Simulation summary

Formula  Theory  Hole Fröhlich mass [m0]  Electron Fröhlich mass [m0]
kyawthuite (BiSbO4)  r2SCAN  3.2  1.0